Task: estimate the hybrid DFT (HSE06) result for magnesium on the indium site (next to 1 As and 3 Sb) in InAlAsSb in #156 (1/8 substitution).
Answer: calculated largest energy gap near the Fermi level 0.287 eV and calculated energy of the lowest unoccupied state relative to the highest occupied state 0.000 eV

Task: estimate the DFT-PBEsol result for NiSiO3 in C2/c (remark: doubtful).
Answer: hole eff. mass (directional harmonic avg.) 7.820 m_e

Task: estimate the BEEF-vdW result for the (101) surface of RhAuIn4 in P4/mmm (14.8 Å film).
Answer: work function Φ 4.25 eV

Q: What does HSE12s give for Au2In6Sn in #164 (remark: doubtful)?
A: The density of states within about 0.4 eV of the Fermi energy is 0.279 states/eV per atom.